The (11-20) surface of WTiSiC3 (P3m1) (6.3 Å film) was studied in HSE06 (remark: doubtful), where its electron affinity equals 3.89 eV.